Simulation summary

- tetragonal BaCoSi (P4/nmm), neutral barium self-interstitial, relative to the pure elements, supercell of 24 atoms: MACE-MPA-0 (machine-learned potential) ΔE_f 1.96 eV